Computed values

Sn3TiO8 [Immm, #71], -4.5% uniaxial strain along [100] / rigid-ion Morse (force field) / lowest zone-center optical phonon frequency (negative if imaginary) 140.4 cm-1
Zr2SrBaO6 [Amm2, #38] / MACE-MPA-0 (machine-learned potential) / lowest zone-center optical phonon frequency (negative if imaginary) -38.86 cm-1
cobalt blue (Al2CoO4) / DFT-PBEsol (remark: not the ground state) / lowest zone-center optical phonon frequency (negative if imaginary) 195.4 cm-1
InLiTl2Cl6 [P-3m1, #164] / MACE-MPA-0 (machine-learned potential) / lowest zone-center optical phonon frequency (negative if imaginary) -40.52 cm-1
TlMn2V [Fm-3m, #225] / MACE-MPA-0 (machine-learned potential) / lowest zone-center optical phonon frequency (negative if imaginary) 139.2 cm-1
In2Si2O7 [C2/m, #12], at 3 GPa / DFT-PBEsol / lowest zone-center optical phonon frequency (negative if imaginary) 108.3 cm-1 / average high-frequency dielectric constant 3.447
AuPtCs2H6 [Fm-3m, #225] / SevenNet-l3i5 (machine-learned potential) / lowest zone-center optical phonon frequency (negative if imaginary) 26.77 cm-1
HfZrSe4 [C2/m], +1% biaxial strain in the (100) plane / PBE+D3(BJ) / lowest zone-center optical phonon frequency (negative if imaginary) 57.30 cm-1